Calculated properties

| Crystal | Symmetry | System | Functional | Remark | Result | observed |
|---|---|---|---|---|---|---|
| SrCaGe2O6 | Pmma | 2 + 2 superlattice | DFT-HSE06 | - | directionally averaged hole effective mass (harmonic mean) 0.930 m_e | - |
| As1 Mg1 P1 Si1 | I2₁2₁2₁ | 1 + 1 superlattice | DFT-r2SCAN | - | E_f -0.47 eV per atom | - |
| Ba1 Ge1 Si1 | P2/m | 1 + 1 superlattice | WC | - | R at 589 nm 45.72 %; n(589 nm) 3.610; k (589 nm) 2.313; n(193 nm) 0.701; k (193 nm) 2.061 | - |
| Fe6Al2N | P4/mmm | - | DFT-PBEsol | - | E_f -0.30 eV per atom | - |
| Sr2AgMg | P21/m | - | AM05 | - | D(E) averaged from about 0.4 eV below to about 0.4 eV above E_F 0.799 states/eV per atom | - |
| As1 Ba1 Co1 P1 Rh1 | C222 | 2 + 2 superlattice | DFT-r2SCAN | - | average distance from As to its 4 nearest neighbors 2.390 Å | - |
| wurtzite ZnO | P63mc | - | optB86b-vdW | - | G_Hill 39.42 GPa; E_VRH 108.0 GPa; c11 195.4 GPa; c12 118.1 GPa; c13 103.5 GPa; c33 205.6 GPa | shear modulus = 46.8 GPa (zincite, single crystal, 298 K), Young's modulus = 122 GPa (hexagonal, 293 K, polycrystal average from single-crystal data), C11 = 210 GPa (single crystal), C12 = 121.1 GPa (single crystal), C13 = 106.1 GPa (300 K), C33 = 209.5 GPa (300 K) |
| S2 Se1 Te1 Zn4 | I-4 | - | DFT-r2SCAN | - | median optical excitation energy 5.899 eV | - |
| intermetallic Ca₂Pt₂Cd | Immm | - | PET-OMAD-S (machine-learned potential) | - | E_f -0.78 eV per atom | - |
| intermetallic Ba₃PtPd₄Au₄ | P2 | 2 + 2 superlattice | MS1 | doubtful: it includes the strain energy of another functional's geometry | E_f -0.59 eV per atom | - |
| Ta5Nb5Mn2 | Pmma | 2 + 2 superlattice | DFT-r2SCAN | - | E_f 0.05 eV per atom | - |
| intermetallic Ta₄VWMn₂ | P4/mmm | 1 + 1 superlattice | revTPSS | doubtful: it includes the strain energy of another functional's geometry | E_f -0.14 eV per atom | - |
| indium gold antimonide InAu₃Sb | Pmmn | - | DFT-PBEsol | - | D(E) averaged from about 0.4 eV below to about 0.4 eV above E_F 0.374 states/eV per atom | - |
| ytterbium palladium platinum antimonide Yb₂PdPtSb₂ | P-4m2 | 1 + 1 superlattice | DFT-HSE06 | - | calculated electronic band gap 0.00 eV | - |
| cesium potassium silver fluoride CsKAgF₅ | Pmm2 | 2 + 2 superlattice | DFT (LDA) | doubtful: it includes the strain energy of another functional's geometry | E_f -2.19 eV per atom | - |
| intermetallic MgZrCo₂Ni₂ | Imm2 | 1 + 1 superlattice | rVV10 | - | bulk modulus 152 GPa | - |
| Hf1 Nb1 S1 Se1 Te2 | P3m1 | 2 + 2 superlattice | DFT-HSE06 | - | calculated electronic band gap 0.00 eV | - |
| intermetallic Mo₂FeCoIr₄ | Pmmm | 2 + 2 superlattice | MACE-MPA-0 (machine-learned potential) | - | E_f -0.16 eV per atom | - |
| intermetallic Cu₃Sn | I4/mmm | - | PET-OMAD-S (machine-learned potential) | - | E_f 0.01 eV per atom | Cu3Sn (phase not stated): formation enthalpy = -8 kcal/mol |
| VWIr4 | P2/c | 2 + 2 superlattice | PET-OMAD-S (machine-learned potential) | - | G_Hill 134.8 GPa; E_VRH 353.9 GPa; isotropic Poisson ratio (VRH) 0.313; longitudinal sound velocity v_l (polycrystalline) 5.003 km s⁻¹; S-wave velocity of the polycrystalline material 2.612 km s⁻¹; θ_D^el 360.5 K | - |
| InCu5 | P-3m1 | - | MACE-MPA-0 (machine-learned potential) | - | E_f 0.22 eV per atom | - |
| Ba2 Ca4 Se1 Te5 | C2/m | - | DFT-PBEsol | - | E_f -1.71 eV per atom | - |
| rutile SnO₂ | P4₂/mnm | - | DFT-r2SCAN | - | directionally averaged hole effective mass (harmonic mean) 1.426 m_e | - |
| intermetallic RhPtAg | P2/m | 1 + 1 superlattice | DFT-PBEsol | - | D(E) averaged from about 0.4 eV below to about 0.4 eV above E_F 1.208 states/eV per atom; G_Hill 78.42 GPa; E_VRH 210.0 GPa; isotropic Poisson ratio (VRH) 0.339; longitudinal sound velocity v_l (polycrystalline) 4.627 km s⁻¹; S-wave velocity of the polycrystalline material 2.284 km s⁻¹ | - |
| S1 Se1 Ta1 | Cm | - | rVV10 | - | mean atomic volume 21.6 A^3/atom | - |
| intermetallic Fe₂Ni₅Pd₅ | Pmma | 2 + 2 superlattice | PET-OMat-S (machine-learned potential) | - | mean atomic volume 13.0 A^3/atom | - |
| AgCu3Au3In | P3m1 | 2 + 2 superlattice | DFT-PBEsol | - | E_f -0.02 eV per atom | - |
| intermetallic Sc₄AuAg₂Cd | R-3m | - | HSE12s | - | D(E) averaged from about 0.4 eV below to about 0.4 eV above E_F 0.570 states/eV per atom | - |
| intermetallic TaWRh₄Ni₂ | Amm2 | 1 + 1 superlattice | PET-OMat-S (machine-learned potential) | - | bulk modulus 254 GPa | - |
| intermetallic LaPdGa₂ | Cmcm | - | DFT-r2SCAN | - | lattice constant a 4.417 Å; lattice constant b 17.95 Å; unit-cell edge length c 4.305 Å; theoretical density 7.490 g/cm^3; average nearest-neighbor distance 2.717 Å; average distance from Ga to its 3 nearest neighbors 2.532 Å | - |
| intermetallic MgPtAl | P6₃/mmc | - | DFT-r2SCAN | - | mean atomic volume 15.9 A^3/atom | - |
| FeCo3Al2 | P4/mmm | - | r²SCAN-L | - | D(E) averaged from about 0.4 eV below to about 0.4 eV above E_F 0.345 states/eV per atom; spin polarisation in the vicinity of the Fermi level 16.22 %; largest single-site spin moment (m_max) 2.833 μ_B | - |